Computed values

- SnSi3S8 (C2): DFT (PBE) volume 25.0 Å3/atom
- laitakarite (Bi4Se3), V_Se^0 center (3-fold site), biaxial ε_∥ = +0.8% on (0001), 28 atoms/cell: PBE+D3(BJ) average outward relaxation of the first-neighbor shell around the defect -0.173 Å, maximum host-atom displacement Δr_max 0.176 Å
- GeMn3Pd3Si2 (No. 174): DFT (PBE) magnetic moment per atom 1.03 μ_B/atom
- CoGeNiSi (No. 4), (0 0 1) slab, 13.6 Å thin film: r2SCAN+rVV10 DOS within ~0.2 eV of E_F 0.447 states/eV per atom
- CdCl2 (R-3m), sheet, 2 layers: hybrid DFT (HSE06) ionization potential (IP) 8.87 eV
- C2GeSi4Sn (No. 82): hybrid DFT (HSE06) calculated E_g 0.62 eV
- barium strontium copper oxide BaSrCuO3 (No. 44), (0 1 0) slab, 4.0 Å thin film: SevenNet-l3i5 (machine-learned potential) surface energy 0.60 J/m²
- SSe2Te2Zn5 (No. 8), V_Zn^0 center (next to 4 Te), 30-atom supercell: DFT (PBEsol) average outward relaxation of the first-neighbor shell around the defect -0.267 Å, maximum host-atom displacement Δr_max 0.285 Å